DFT results

* amorphous SiO2 with 4.1 OH/nm², reaction [C2H3O2]* + MoO2Cl2 → Cl* + [C2H3O2]MoO2Cl at a full inhibitor layer of acetic acid (bound by AcOH + OH* → C2H3O2* + H2O; 3.4 per nm²), less one molecule per cell,, 1.45 nm² supercell, gas pressure 10 Pa: transition-state theory on HSE06-D3(BJ)//r²SCAN+rVV10 (remark: not checked against measurements; one patch of a glass that a learned potential made; the slab has a lower form; with estimated vibrations) log10 of the surface reaction rate constant relative to the adsorbed state, k in s⁻¹, T = 400 °C 1.4